Calculated properties

1. tetragonal LaYOs4P4 in P4/mmm, No. 123, compare: mixture: BEEF-vdW against the same mixture energy in BEEF-vdW above the mixture of its competing phases 59 meV per atom
2. NbF4 in I4/mmm, compare: mixture: BEEF-vdW against the same mixture energy in BEEF-vdW above the mixture of its competing phases 33 meV per atom